First-principles data

Compound & Symmetry & Case & Functional & Remark & Result \\
\hline
Sr$_{2}$GeO$_{4}$ (strontium orthogermanate) & P2$_{1}$/c & Rb substituting for Sr (8-fold site), 1 of 8 replaced & DFT (PBEsol) & - & substitution energy 5.02 eV \\
BiSrF$_{5}$ & C2/c & (110) surface plane, film thickness 8.4 Å & vdW-DF3-opt2 & - & ionization energy 7.31 eV \\
SbAlTe$_{3}$ & P2$_{1}$/m & (010) surface plane, film thickness 4.0 Å & DFT-LDA & - & ionization energy 5.64 eV \\
A-type lanthanum oxide & - & (10$\bar{1}$1) surface plane, film thickness 11.8 Å & HSE06 hybrid DFT & - & average nearest-neighbour interatomic distance 2.281 Å; film thickness (nucleus to nucleus) 11.24 Å; minimum interatomic distance 2.184 Å \\
Th2Tl2Au2SeS5 & Amm2 & - & r2SCAN meta-GGA & doubtful & average electron effective mass 0.78 m_0 \\
Ir$_{4}$Y$_{2}$GeSi$_{3}$ & P$\bar{4}$m2 & neutral missing Ir atom (site 2 of 3), 30-atom simulation cell, with respect to the elemental phases & r²SCAN+SOC & - & energy of formation 2.50 eV \\
Zr$_{2}$Mg & C2/m & (10$\bar{1}$1) surface plane, film thickness 13.7 Å & r²SCAN+SOC & - & density of states within about 0.2 eV of the Fermi energy 0.839 states/eV per atom \\
ReSTe & F$\bar{4}$3m & Rh substituting for Re, 1 of 16 replaced & SCAN & doubtful: it includes the strain energy of another functional's geometry & substitution energy 0.49 eV \\
Mo$_{2}$V$_{7}$ & C2/m & (100) surface plane, film thickness 4.5 Å & r²SCAN+D3(BJ)-ATM & doubtful: it includes the strain energy of another functional's geometry & E$_{surf}$ 3.28 J/m2 \\
Y2IrNi & P21/m & (010) surface, 6.1 Å film & HSE06 hybrid DFT & - & density of states within about 0.2 eV of the Fermi energy 0.587 states/eV per atom \\
ThRhSb & F-43m & (110) surface, 4.7 Å film & HSEsol & - & theoretical band-gap energy 0.93 eV \\
SnGe5Si8 & Cm & neutral Ge vacancy (next to 3 Si and 1 Sn), 42-atom cell, from the pure elements & DFT (PBEsol) & - & energy of formation 1.73 eV \\
Hf3N & P6322 & - & r2SCAN meta-GGA & - & density of states within about 0.2 eV of the Fermi energy 0.321 states/eV per atom \\
Ga$_{6}$P$_{2}$AsSb$_{3}$ & P3m1 & Si substituting for Sb (site 2 of 3), 1 of 9 replaced & vdW-DF & doubtful: it includes the strain energy of another functional's geometry & substitution energy 0.49 eV \\
ZrSiC$_{2}$ & P3m1 & N substituting for C (site 4 of 8), 12.5% N doping & DFT (PBEsol) & - & a 3.289 Å; c-axis lattice parameter 22.17 Å; mean distance between the dopant and its 4 nearest neighbours 2.041 Å; volume change per atom -1.117 % \\
ZrTl$_{2}$Br$_{6}$ & R$\bar{3}$ & two-dimensional crystal, N = 2 layers & HSE06 hybrid DFT & - & E$_{vac}$ − E$_{CBM}$ 3.70 eV \\
Ni$_{5}$CrC$_{2}$N$_{2}$ & Cm & - & DFT (PBEsol) & - & density of states within about 0.4 eV of the Fermi energy 0.571 states/eV per atom \\
AuPd$_{2}$Ba & R$\bar{3}$m & (10$\bar{1}$0) surface plane, film thickness 6.7 Å & DFT (PBEsol) & - & work function 3.41 eV \\
GeSbSe & C2/m & two-dimensional crystal, N = 2 layers & HSEsol & - & ionization energy 5.01 eV \\
Pd$_{2}$ZrMg & - & (110)-cut slab, t ≈ 9 Å, outermost Mg atoms replaced with Sn & HSE06 hybrid DFT & - & theoretical band-gap energy 0.00 eV \\
Sn$_{2}$Zn$_{2}$Ba$_{3}$ & C2/m & neutral missing Sn atom, supercell of 28 atoms & r2SCAN meta-GGA & - & density of states within about 0.4 eV of the Fermi energy 0.587 states/eV per atom \\
AgTeO3 & P21/m & Zn substituting for Ag (6-fold site), 1 in 8 & HSE06 hybrid DFT & - & theoretical largest E$_{g}$ near the Fermi energy 2.035 eV; theoretical E$_{gap}$ (HOMO-LUMO) 0.000 eV \\
Sc$_{2}$MgBr$_{6}$ & C2/m & two-dimensional crystal, 1L & HSE06+D3(BJ) & - & theoretical band-gap energy 0.00 eV \\
ZrHg$_{3}$Se$_{2}$Cl$_{6}$ & P2$_{1}$/c & neutral missing Hg atom (site 1 of 2), supercell of 24 atoms & DFT-LDA & - & M$_{tot}$ per cell 2 μB; maximum local spin moment 0.796 μB \\
InHf$_{4}$N & P2/m & Sn substituting for Hf (site 3 of 5), 12.5% Sn doping & r²SCAN+rVV10 & doubtful: the average over energy may be far from the value at the Fermi level itself, and can even change the other way & density of states within about 0.4 eV of the Fermi energy 0.488 states/eV per atom \\
FeCr$_{3}$Mn$_{2}$O$_{8}$ & R$\bar{3}$m & neutral Fe on the Mn site, supercell of 28 atoms & DFT (PBEsol) & - & M$_{tot}$ per cell 7.024 μB; maximum local spin moment 3.784 μB \\
Al$_{3}$In$_{3}$P$_{4}$As$_{2}$ & P3m1 & S substituting for P (site 4 of 4), 1 of 12 replaced & PET-OMat-S (machine-learned potential) & - & substitution energy -0.27 eV \\
GaAu$_{2}$Zr & Fm$\bar{3}$m & (110) surface plane, film thickness 7.0 Å & PBEsol+SOC & - & work function 4.49 eV \\
CrCuBaTe$_{3}$ & P2$_{1}$/m & - & MACE-MPA-0 (machine-learned potential) & - & Voigt–Reuss–Hill shear modulus 19.01 GPa; isotropic Young's modulus in the Voigt–Reuss–Hill (VRH) scheme 48.15 GPa; Poisson's ratio ν$_{H}$ in the Hill approximation 0.267; polycrystalline longitudinal sound velocity 3.150 km/s; polycrystalline shear wave velocity 1.777 km/s; θ$_{D}$ from elastic constants 191.1 K \\
La$_{4}$N$_{2}$Se$_{3}$ & C2/c & - & HSE06 hybrid DFT & - & theoretical largest E$_{g}$ near the Fermi energy 2.429 eV; theoretical E$_{gap}$ (HOMO-LUMO) 2.429 eV \\
B-Ta2O5 & C2/c & Mo substituting for Ta, 25% Mo & mBJ & - & M$_{tot}$ per cell 1 μB; maximum local spin moment 0.839 μB \\
V$_{2}$MgO$_{5}$ & Cmcm & Cu substituting for vanadium, 1 of 12 replaced & r²SCAN+D3(BJ) & - & M$_{tot}$ per cell 10 μB; maximum local spin moment 0.781 μB \\